Bi1 C2 In1 Zr4 (space group P-6m2, No. 187)
functional: r2SCAN meta-GGA
Vzz at the Bi nucleus: -54.6 ×10²¹ V/m²
quadrupole asymmetry parameter for bismuth: 0.00
absolute value of the nuclear quadrupole coupling constant of bismuth: 557 MHz
maximum bismuth nuclear quadrupole resonance (NQR) frequency: 92.8 MHz

Co3 Cu4 Hf2 (space group Fmmm, No. 69)
functional: r2SCAN meta-GGA
Vzz at the Hf nucleus: 3.59 ×10²¹ V/m²
quadrupole asymmetry parameter for hafnium: 0.01
absolute value of the nuclear quadrupole coupling constant of hafnium: 293 MHz
maximum hafnium nuclear quadrupole resonance (NQR) frequency: 62.7 MHz
Vzz at the Cu nucleus: -3.19 ×10²¹ V/m²
quadrupole asymmetry parameter for copper: 0.80

Rb2LiCeI6 (space group Fm-3m)
functional: r²SCAN+U
Vzz at the Rb nucleus: 0.00 ×10²¹ V/m²
Vzz at the Li nucleus: 0.00 ×10²¹ V/m²
Vzz at the Ce nucleus: 0.00 ×10²¹ V/m²
Vzz at the I nucleus: 11.4 ×10²¹ V/m²
quadrupole asymmetry parameter for iodine: 0.00
absolute value of the nuclear quadrupole coupling constant of iodine: 190 MHz

tricopper silicide (Cu3Si) (space group Pm-3m, No. 221)
functional: r2SCAN meta-GGA
Vzz at the Cu nucleus: -3.06 ×10²¹ V/m²
quadrupole asymmetry parameter for copper: 0.00
absolute value of the nuclear quadrupole coupling constant of copper: 16.3 MHz
maximum copper nuclear quadrupole resonance (NQR) frequency: 8.13 MHz
Vzz at the Si nucleus: 0.00 ×10²¹ V/m²

Co2 Ni1 W1 (space group I4/mmm, No. 139)
functional: r2SCAN meta-GGA
Vzz at the Ni nucleus: -1.26 ×10²¹ V/m²
quadrupole asymmetry parameter for nickel: 0.00
absolute value of the nuclear quadrupole coupling constant of nickel: 4.92 MHz
maximum nickel nuclear quadrupole resonance (NQR) frequency: 2.46 MHz

NiRuSe4 (space group P21/c)
functional: r2SCAN meta-GGA
Vzz at the Ni nucleus: -1.75 ×10²¹ V/m²
quadrupole asymmetry parameter for nickel: 0.81
absolute value of the nuclear quadrupole coupling constant of nickel: 6.84 MHz
maximum nickel nuclear quadrupole resonance (NQR) frequency: 3.77 MHz
Vzz at the Ru nucleus: -4.30 ×10²¹ V/m²
quadrupole asymmetry parameter for ruthenium: 0.28

Mg2FeRuP2 (space group Ibam)
functional: r2SCAN meta-GGA
Vzz at the Mg nucleus: -1.76 ×10²¹ V/m²
quadrupole asymmetry parameter for magnesium: 0.09
absolute value of the nuclear quadrupole coupling constant of magnesium: 8.46 MHz
maximum magnesium nuclear quadrupole resonance (NQR) frequency: 2.53 MHz
Vzz at the Fe nucleus: -1.45 ×10²¹ V/m²
quadrupole asymmetry parameter for iron: 0.48

Cs3 Ge1 S3 (space group C2/m, No. 12)
functional: r²SCAN+rVV10
Vzz at the Ge nucleus: -3.13 ×10²¹ V/m²
quadrupole asymmetry parameter for germanium: 0.02
absolute value of the nuclear quadrupole coupling constant of germanium: 14.9 MHz
maximum germanium nuclear quadrupole resonance (NQR) frequency: 2.48 MHz

KNa4CuO2S (space group P4/mmm)
functional: r2SCAN meta-GGA
Vzz at the O nucleus: 3.78 ×10²¹ V/m²
quadrupole asymmetry parameter for oxygen: 0.00
absolute value of the nuclear quadrupole coupling constant of oxygen: 2.34 MHz
maximum oxygen nuclear quadrupole resonance (NQR) frequency: 0.702 MHz
Vzz at the S nucleus: 3.97 ×10²¹ V/m²
quadrupole asymmetry parameter for sulfur: 0.00

C14H20N2NaO2P (space group Cc, No. 9)
functional: r²SCAN+rVV10
Vzz at the Na nucleus: 1.40 ×10²¹ V/m²
quadrupole asymmetry parameter for sodium: 0.16
absolute value of the nuclear quadrupole coupling constant of sodium: 3.53 MHz
maximum sodium nuclear quadrupole resonance (NQR) frequency: 1.77 MHz
Vzz at the P nucleus: -12.0 ×10²¹ V/m²
quadrupole asymmetry parameter for phosphorus: 0.23

Nb2Rh5Pt5 (space group C2/m)
functional: r2SCAN meta-GGA
Vzz at the Nb nucleus: 2.65 ×10²¹ V/m²
quadrupole asymmetry parameter for niobium: 0.12
absolute value of the nuclear quadrupole coupling constant of niobium: 20.5 MHz
maximum niobium nuclear quadrupole resonance (NQR) frequency: 3.42 MHz

Ca1 N4 Ni1 Ta2 (space group Cmcm, No. 63)
functional: r2SCAN meta-GGA
Vzz at the Ca nucleus: 3.14 ×10²¹ V/m²
quadrupole asymmetry parameter for calcium: 0.14
absolute value of the nuclear quadrupole coupling constant of calcium: 3.10 MHz
maximum calcium nuclear quadrupole resonance (NQR) frequency: 0.664 MHz
Vzz at the Ni nucleus: -2.15 ×10²¹ V/m²
quadrupole asymmetry parameter for nickel: 0.81

Ba2ScGeS5 (space group Cmc21)
functional: r²SCAN+rVV10
Vzz at the Sc nucleus: 3.02 ×10²¹ V/m²
quadrupole asymmetry parameter for scandium: 0.95
absolute value of the nuclear quadrupole coupling constant of scandium: 16.1 MHz
maximum scandium nuclear quadrupole resonance (NQR) frequency: 3.11 MHz
Vzz at the Ge nucleus: -8.07 ×10²¹ V/m²
quadrupole asymmetry parameter for germanium: 0.65

Cs2Al(NO3)5 (space group P3121)
functional: r2SCAN meta-GGA
Vzz at the Al nucleus: 0.57 ×10²¹ V/m²
quadrupole asymmetry parameter for aluminum: 0.62
absolute value of the nuclear quadrupole coupling constant of aluminum: 2.01 MHz
maximum aluminum nuclear quadrupole resonance (NQR) frequency: 0.565 MHz

Ti1 Y1 Zn2 (space group P4/mmm, No. 123)
functional: r2SCAN meta-GGA
Vzz at the Y nucleus: -5.48 ×10²¹ V/m²
quadrupole asymmetry parameter for yttrium: 0.27
Vzz at the Ti nucleus: -1.18 ×10²¹ V/m²
quadrupole asymmetry parameter for titanium: 0.72
absolute value of the nuclear quadrupole coupling constant of titanium: 7.04 MHz
maximum titanium nuclear quadrupole resonance (NQR) frequency: 1.43 MHz

K10PbHf3Mo12O48 (space group R-3)
functional: r2SCAN meta-GGA
Vzz at the Pb nucleus: -16.0 ×10²¹ V/m²
quadrupole asymmetry parameter for lead: 0.00